Computed values

When the (100) surface of Cs2PdI2Cl4 (space group I4/mmm) (12.1 Å film) is calculated with HISS, the E_vac − E_CBM is 5.20 eV. We ran SevenNet-0+D3(BJ) (machine-learned potential) on the (101) Br2Cl4Rb2Ti surface (space group No. 139) (t_film = 11.7 Å) and found that its surface energy γ is 0.15 J/m^2. When a neutral Al vacancy in In2GaAlN4 (space group Amm2) (32-atom cell) is calculated with r2SCAN meta-GGA (remark: doubtful: the cell, or its vacuum, may be too small for this result), the net spin magnetisation per cell is 1 Bohr magnetons and the maximum spin magnetic moment on a single atom is 0.334 Bohr magnetons. When a neutral Pd vacancy in PdAl3 (space group Pnma) (32-atom cell) is calculated with r2SCAN+SOC, the electronic DOS in a window of about ±0.4 eV centered on the Fermi energy is 0.285 states/eV per atom. We ran GGA-PBEsol on CuGaSTe (space group No. 9) and found that its V/N is 22.2 Å3/atom. When the (010) Ge3O4 surface (space group No. 55) (t_film = 20.9 Å) is calculated with DFT-LDA (remark: doubtful: it includes the strain energy of another functional's geometry), the surface energy γ is 0.53 J/m^2. We ran GGA-PBEsol on AgBaNaSe4Sn (space group No. 82) and found that its formation enthalpy is -0.91 eV atom⁻¹. We ran r2SCAN meta-GGA on Ge substituting for As in RbK2Cu3As2 (space group R-3m) (1 in 8) and found that its net spin magnetisation per cell is 1 Bohr magnetons and its maximum spin magnetic moment on a single atom is 0.168 Bohr magnetons. We ran MS-PBEl on rock-salt scandium monosulfide and found that its electronic DOS in a window of about ±0.4 eV centered on the Fermi energy is 0.527 states/eV per atom. When Nb-site Ta (Ta_Nb) in Hf3N4Nb (space group No. 166) (substituted fraction x = 1/4) is calculated with mBEEF (remark: doubtful: it includes the strain energy of another functional's geometry), the substitutional energy is 0.36 eV. We ran MACE-MPA-0 (machine-learned potential) on a neutral Ni vacancy defect (Vac_Ni) (next to 4 B, 4 Fe and 7 Ni) in B2FeNi3 (space group No. 5) (36-atom supercell, elemental reference states) and found that its formation enthalpy is 1.63 eV. When Nb3WC4 (space group R-3m) is calculated with r2SCAN+SOC, the calculated band gap is 0.00 eV. When the (100) GaInS2 surface (space group No. 15) (t_film = 11.7 Å) is calculated with HISS, the VBM depth below vacuum is 5.48 eV. We ran HSE12 on the (100) surface of Y2Se2Te (space group Immm) (8.4 Å film) and found that its E_vac − E_CBM is 3.04 eV. When substitutional Bi (Bi_Ti) (11-fold site) in titanium (space group No. 191) (substituted fraction x = 1/36) is calculated with HSE06 hybrid DFT, the substitutional energy is 0.29 eV. We ran optPBE-vdW on a film with its surfaces parallel to the (100) planes of CoIr2Zn (film thickness ~9 Å) and found that its calculated band gap is 0.00 eV.